Calculated properties

Crystal, Case, Method, Remark, Result
Si atom dissolved interstitially in amorphous Cu50Zr50, "geometry-optimized from the largest cavities, site average", r²SCAN, this method missed its lab check; a learned potential made the glass; single hops understate the barrier to diffusion, barrier of the easiest single hop 0.90 eV
La atom dissolved interstitially in amorphous Ru72B28, "geometry-optimized from the largest cavities, site average", RPBE on r2SCAN geometries, the same calculation in r2SCAN missed its lab check; a learned potential made the glass; some hops end in hardly any well; other atoms move most in some hops; single hops understate the barrier to diffusion, barrier of the easiest single hop 2.59 eV
Au atom dissolved interstitially in amorphous Ru72B28, "geometry-optimized from the largest cavities, site average", RPBE on r2SCAN geometries, the same calculation in r2SCAN missed its lab check; a learned potential made the glass; some hops end in hardly any well; single hops understate the barrier to diffusion, barrier of the easiest single hop 2.25 eV
Be atom dissolved interstitially in amorphous W39Si23N38, "geometry-optimized from the largest cavities, site average", RPBE on r2SCAN geometries, the same calculation in r2SCAN missed its lab check; a learned potential made the glass; the glass settled further at some sites; single hops understate the barrier to diffusion, barrier of the easiest single hop 0.92 eV; solution energy at the easiest hop's saddle (against bulk Be) 0.31 eV
Bi atom dissolved interstitially in amorphous Ru70Ta30, "geometry-optimized from the largest cavities, site average", PBEsol on r2SCAN geometries, the same calculation in r2SCAN missed its lab check; a learned potential made the glass; single hops understate the barrier to diffusion, barrier of the easiest single hop 1.71 eV
Hf atom dissolved interstitially in amorphous Ru72B28, "geometry-optimized from the largest cavities, site average", RPBE on r2SCAN geometries, the same calculation in r2SCAN missed its lab check; a learned potential made the glass; single hops understate the barrier to diffusion, barrier of the easiest single hop 1.85 eV
Li atom dissolved interstitially in amorphous Ni60Nb40, "geometry-optimized from the largest cavities, site average", RPBE on r2SCAN geometries, the same calculation in r2SCAN missed its lab check; a learned potential made the glass; some hops don't start from their lowest state; single hops understate the barrier to diffusion, barrier of the easiest single hop 0.92 eV
P atom dissolved interstitially in amorphous W2C, "geometry-optimized from the largest cavities, site average", RPBE on r2SCAN geometries, the same calculation in r2SCAN missed its lab check; a learned potential made the glass; the glass settled further at some sites; single hops understate the barrier to diffusion, barrier of the easiest single hop 1.57 eV
Li atom dissolved interstitially in amorphous TiB2, "geometry-optimized from the largest cavities, site average", RPBE on r2SCAN geometries, the same calculation in r2SCAN missed its lab check; a learned potential made the glass; the glass settled further at some sites; some hops end in hardly any well; single hops understate the barrier to diffusion, barrier of the easiest single hop 1.87 eV; solution energy at the easiest hop's saddle (against bulk Li) 1.67 eV